crystal; case; method; remark; result
the reaction H2O* + Cl* → HCl* + OH* on Al-terminated Ni2Al3(10-11); -; harmonic transition-state theory on optB88-vdW//rev-vdW-DF2; the same calculation in rev-vdW-DF2 missed its lab check on barriers; log10 of the reverse rate constant in s⁻¹ at 300 °C, per site at unit coverages 12.2
SiH₂I₂* → SiHI₂* + H* on Ru/Si-terminated RuSi(110) (CsCl-type) with 7.2 Cl per nm² already adsorbed; 0.97 nm² of surface per periodic cell; harmonic transition-state theory on r2SCAN+rVV10//rev-vdW-DF2; "the same calculation in rev-vdW-DF2 missed its lab check on clean surfaces' barriers; the layer rearranges into a higher form than its reference, and a lower one may exist; the surface itself rearranges"; log10 of the reverse rate constant in s⁻¹ at 300 °C, per site at unit coverages 4.8
CoCl₂* + Si* → CoCl* + SiCl* on Si-terminated CoSi₂(111) with a Si precoverage of 16.1 per nm²; 1.12 nm² of surface per periodic cell; harmonic transition-state theory on r2SCAN+rVV10//rev-vdW-DF2; "the same calculation in rev-vdW-DF2 missed its lab check on clean surfaces' barriers; the barrier may be too low, as DFT didn't follow the whole path; DFT didn't follow the whole path"; log10 of the reverse rate constant in s⁻¹ at 300 °C, per site at unit coverages 8.3
the reaction SiH2Cl2* → SiH2Cl* + Cl* on Si-terminated IrSi(011) (axes b < a < c) precovered with 8.9 Cl per nm²; 1.57 nm² cell; harmonic transition-state theory on RPBE//rev-vdW-DF2; the layer rearranges into a higher form than its reference, and a lower one may exist; "log10 of the reverse rate constant in s⁻¹ at 300 °C, per site at unit coverages 9.2; log10 γ (reaction probability per gas-phase collision with the surface, no blocking by the layer, 300 °C) -25.1"
reaction Ru(chd)(CO)2* → Ru(chd)(CO)* + CO* on Ru(10-11); chd: 1,3-cyclohexadiene; harmonic transition-state theory on RPBE//rev-vdW-DF2; "an adsorbate's ring lies on the surface, and has nearly left its metal; no saddle was found on the path"; log10 of the reverse rate constant in s⁻¹ at 300 °C, per site at unit coverages 9.5
decomposition of surface-bound CH₃CH₂OH to surface-bound CH₃CH₂O and H on Ir(111) with 2.9 coadsorbed CH₂CHCH₂ per nm²; 1.03 nm² of surface per periodic cell; harmonic transition-state theory on optB88-vdW//rev-vdW-DF2; "the same calculation in rev-vdW-DF2 missed its lab check on clean surfaces' barriers; the layer rearranges into a higher form than its reference, and a lower one may exist"; log10 of the reverse rate constant in s⁻¹ at 300 °C, per site at unit coverages 7.8
elementary step Si₃H₈(ads) → SiH₃SiHSiH₃(ads) + H(ads) on CO-precovered (5.7 nm⁻²) δ-Ni₂Si(100) with Ni termination, indexed in the b < a < c setting; 1.05 nm² of surface per periodic cell; harmonic transition-state theory on r2SCAN+rVV10//rev-vdW-DF2; "the same calculation in rev-vdW-DF2 missed its lab check on clean surfaces' barriers; the layer rearranges into a higher form than its reference, and a lower one may exist; an adsorbate has partly split"; log10 of the reverse rate constant in s⁻¹ at 300 °C, per site at unit coverages 3.8
transfer of one hydrogen atom from NH₃* to the surface, leaving NH₂*, on Mo(321) initially covered with 2.4 Cp rings/nm²; 1.67 nm² of surface per periodic cell; harmonic transition-state theory on rev-vdW-DF2; "this method missed its lab check on clean surfaces' barriers; the layer rearranges into a lower form than its reference; the layer has a lower arrangement that the search missed"; log10 of the reverse rate constant in s⁻¹ at 300 °C, per site at unit coverages -4.8